Formula  Symmetry  Theory  Result
monoclinic MgAl2SiN4  P2_1  r2SCAN+rVV10  ρ_calc 3.23 g/cc; E_compound − E_competing phases 23 meV/atom; E_coh per atom 5.69 eV/atom
cubic Ac4InTe3  Pm-3m  r2SCAN+rVV10  ρ_calc 7.69 g/cc; E_compound − E_competing phases -5 meV/atom; E_coh per atom 4.68 eV/atom; Fermi-level density of states 0.27 per eV per atom
monoclinic KCuMgSiS4  Pc  DFT (r2SCAN)  ρ_calc 2.68 g/cc; E_compound − E_competing phases 69 meV/atom; E_coh per atom 3.92 eV/atom
monoclinic ScHf5N5  C2/m  DFT (r2SCAN)  ρ_calc 12.12 g/cc; E_compound − E_competing phases 32 meV/atom; E_coh per atom 7.25 eV/atom; Fermi-level density of states 0.34 per eV per atom
rhombohedral ScSbS3  R3m  r2SCAN+rVV10  ρ_calc 3.85 g/cc; E_compound − E_competing phases 79 meV/atom; E_coh per atom 4.44 eV/atom
hexagonal Ba3GaN3  P6_3/m  DFT (r2SCAN)  ρ_calc 5.43 g/cc; E_compound − E_competing phases -11 meV/atom; E_coh per atom 4.02 eV/atom
Ti2Nb3Co4CuGe4Si  I-4m2  DFT (r2SCAN)  ρ_calc 7.31 g/cc; E_compound − E_competing phases 20 meV/atom; E_coh per atom 5.31 eV/atom
rhombohedral CuSbI  R-3m  r2SCAN+rVV10  ρ_calc 5.83 g/cc; E_compound − E_competing phases 71 meV/atom; E_coh per atom 2.89 eV/atom